Simulation summary

When TaIrGe (P-43m, cubic) is calculated with GGA-PBEsol, the volume per atom is 18.5 A^3/atom.
When CrCo$_5$ (Cm, monoclinic) is calculated with r²SCAN (remark: doubtful), the volume per atom is 10.9 A^3/atom.
We ran AM05 on ZrSeH$_2$ (R3m, rhombohedral) and found that its volume per atom is 11.9 A^3/atom.
When Ta$_3$V$_3$N$_{10}$ (Amm2, orthorhombic) is calculated with r²SCAN, the volume per atom is 11.8 A^3/atom.